monoclinic HfO2 (space group P21/c, no. 14), defect pair of a H interstitial and a Zr-for-Hf substitution, charge 0, spin 1/2, about C1 symmetry, nucleus: Hf with 7 O at 2.04 to 2.26 Å, 5.67 Å from the atom with the most spin
functional: r²SCAN on HSE06 geometries
remark: hardly checked against measurements for such a metal; this charge is never the stable one; the isotropic part lacks core polarization
isotropic hyperfine coupling constant of ¹⁷⁷Hf: 8.88 MHz
¹⁷⁷Hf dipolar HFC A_dip (A∥ = A_iso + 2A_dip): -0.23 MHz